Computed values

| crystal | symmetry | case | theory | remark | result | measured |
|---|---|---|---|---|---|---|
| rhombohedral GaInPSb | R3m | - | PBE | - | lattice constant a 4.303 Å; lattice constant c 21.05 Å; density 4.976 g/cm³; mean distance to the nearest neighbour 2.512 Å | - |
| tetragonal AlPO<sub>4</sub> (aluminium orthophosphate) | I-4 | -1.5% equibiaxial strain in (001) | PBEsol | doubtful | hole mass (harmonic mean over directions) 5.065 m_e | - |
| Pb2SSe | - | sheet | HSE06 | - | computed band gap 1.81 eV | - |
| c-hafnium(IV) oxide | - | - | PBE | - | static dielectric constant 40.6 | static permittivity = 22 (single crystal, 298 K, stabilized with 15% yttria) |
| tetragonal Ba<sub>2</sub>O<sub>6</sub>SbTa | P4/mmm | - | HSE06 | - | computed band gap 0.00 eV | - |
| rhombohedral Cl<sub>6</sub>CoCr | R3 | - | rev-vdW-DF2 | - | formation energy -1.04 eV per atom | - |
| orthorhombic CaGe | Cmcm | - | PBE+SOC | - | density of states within about 0.2 eV of the Fermi level 0.432 states/eV per atom; mean Fermi velocity 4.208 10⁵ m/s | - |
| ordered SnS<sub>0.75</sub>Se<sub>0.25</sub> | - | two-dimensional (2D) nanosheet | LDA | doubtful | electron affinity 3.67 eV | - |
| tetragonal Au<sub>5</sub>Pt<sub>3</sub> | P4mm | - | EAM (force field) | - | lowest optical phonon at the zone centre (negative if imaginary) 25.24 cm⁻¹ | - |
| tetragonal AlN<sub>8</sub>Sc<sub>5</sub>Y<sub>2</sub> | P4/mmm | - | PBEsol | doubtful: the gap is so narrow that the bands may be crossed or inverted | computed smallest direct gap 0.033 eV | - |
| monoclinic IrPt<sub>3</sub>Si<sub>4</sub> | Pm | -3% equibiaxial strain in (001) | PBE | - | lattice constant a 5.386 Å; lattice constant b 3.502 Å; lattice constant c 6.195 Å; density 12.65 g/cm³; mean distance to the nearest neighbour 2.412 Å; shortest distance from Pt to its first shell of neighbours 2.400 Å | - |
| BaSr2Sn3O6 | C2 | -2.4% biaxial strain in the (001) plane | r2SCAN | - | longest distance from O to its first shell of neighbours 2.547 Å; strain normal to the (001) plane 1.356 % | - |